With DFT (r2SCAN), we obtain for Mo₂CrLi₃O₆ (C2/m) (remark: not the ground state; doubtful) a formation enthalpy of -2.09 eV/atom.
Calculations on TiAg2Au (I4/mmm) with DFT (PBEsol) yield a DOS within ~0.2 eV of EF of 0.827 states/eV per atom, an average vF of 2.668 10⁵ m/s, a spin polarisation near the Fermi level of 4.99 %, an arithmetic mean of the Voigt and Reuss shear moduli of 47.03 GPa, a Young's modulus E in the Hill approximation of 127.3 GPa and an elastic tensor component C11 of 182.7 GPa.
With DFT (PBEsol), we obtain for InCuY₂ (P4/mmm) a formation enthalpy of -0.39 eV/atom.
Calculations on AuRbICl (R3m) with optPBE-vdW (remark: doubtful: it relaxed to a cell whose proportions differ from the given one's by over 8%; without LO-TO splitting) yield a highest phonon wavenumber at q = 0 (without LO–TO splitting) of 290 1/cm.
Calculations on Pb₃Se₂Te (P3̄m1) with PET-OMAD-S (machine-learned potential) yield a lattice thermal conductivity (κxx + κyy + κzz)/3 at 300 K of 1.273 W/m·K, a κL (⊥ c, 300 K) of 1.320 W/m·K, a lattice contribution to the c-axis thermal conductivity at 300 K of 1.178 W/m·K and a direction-averaged lattice contribution to the thermal conductivity at 300 K with every element isotopically pure of 1.275 W/m·K.
Calculations on CrNaCsCl₆ (P312) (on the lattice of CsNaMoCl6) with DFT (PBEsol) yield a DOS within ~0.2 eV of EF of 0.839 states/eV per atom, a spin polarisation near the Fermi level of 99.94 % and a maximum spin magnetic moment on a single atom of 1.986 Bohr magnetons.
Calculations on SrAuSi (P63/mmc) with MACE-MPA-0 (machine-learned potential) (remark: without LO-TO splitting) yield a highest phonon wavenumber at q = 0 (without LO–TO splitting) of 211 1/cm.
With PET-OMat-S (machine-learned potential), we obtain for AlCuIr₂ (Fm3̄m) a formation enthalpy of -0.37 eV/atom.
With MACE-MPA-0 (machine-learned potential), we obtain for Hg4Zn4Se3S5 (P1) an arithmetic mean of the Voigt and Reuss shear moduli of 19.30 GPa, a Young's modulus E in the Hill approximation of 51.64 GPa, a maximum phonon frequency at Γ (simulation cell) of 278.3 1/cm, a ΔE_mix vs. Pna21 HgZnS₂ and Pna21 HgZnSe₂ of 2.788 meV atom⁻¹, a VRH Poisson's ratio of 0.338 and a polycrystalline longitudinal sound velocity of 3.582 km s⁻¹.
Calculations on HBr phase III (Cmc21) (at 1.5 GPa) with SCAN0 yield a calculated energy band gap of 6.99 eV.
Calculations on V2Nb2CN3 (P4mm) with hybrid DFT (HSE06) yield a formation enthalpy of -0.87 eV/atom.
Calculations on Ti3Ga5 (Pmmm) with PET-MAD-S 1.6 (machine-learned potential) (remark: without LO-TO splitting) yield a highest phonon wavenumber at q = 0 (without LO–TO splitting) of 288 1/cm.